Simulation summary

| Formula | Theory | Remark | Standard deviation of the per-H reaction energy for H uptake by the vacancy from H2 gas across sites, charge state 0 when empty, +1 when filled, EF at the conduction band minimum [eV] | Standard deviation of the per-H reaction energy for H uptake by the vacancy from H2 gas across sites, charge state +2 when empty, +1 when filled, EF at the conduction band minimum [eV] |
|---|---|---|---|---|
| oxygen vacancy occupied by one hydrogen atom in low-density amorphous InGaZnO4 (ρ = 5.53 g/cm³) | r²SCAN | a learned potential made the glass; not checked against measurements | 0.38 | 0.42 |